According to r2SCAN meta-GGA, Cu at the Σ5 (001) twist grain boundary in fcc Al (most stable site, one solute atom per 0.80 nm²) has a shortest Cu-Al distance from the solute of 2.53 Å and a Voronoi volume of the Cu solute of 14.5 Å³.
At the r2SCAN meta-GGA level, Cu in place of an interfacial Sc atom in the Al3Sc(111)/Ti(0001) coincidence cell (energetically preferred site, coverage of one solute per 0.87 nm², surface cells matched 1:4, misorientation 0°, Ti in-plane strains -1.6% and -1.6%) (remark: an idealized interface, with no sites tried inside the Ti) shows a shortest Cu-Al distance from the solute of 2.73 Å, a shortest Cu-Ti distance from the solute of 2.94 Å, a Hirshfeld magnetic moment of the Cu solute of 0.00 μB and a Voronoi volume of the Cu solute of 15.8 Å³.